compound; case; method; remark; C_Q(⁶⁷Zn) [MHz]
low-density amorphous InGaZnO4 (5.53 g/cm³); "Zn atom (bonded to 4 O; 3.55 Å from the defect) at interstitial H (charge +1; as a hydroxyl; nearest metals In at 2.6 Å, In at 2.7 Å, Zn at 2.8 Å, Zn at 3.0 Å and In at 3.1 Å)"; HSE06 on r²SCAN geometries; "such values missed their lab check; a learned potential made the glass"; -20.3